With optB88-vdW, we obtain for bcc V a c44 of 8.5 GPa and a c66 of 8.5 GPa. Experimentally, V (Im-3m) has a C44 of 43.15 GPa (cubic, single crystal, 300 K).
With AM05, we obtain for Tl (space group P63/mmc) a c44 of 8.8 GPa. As measured, it has a C44 of 7.2 GPa (hexagonal, single crystal, 298 K).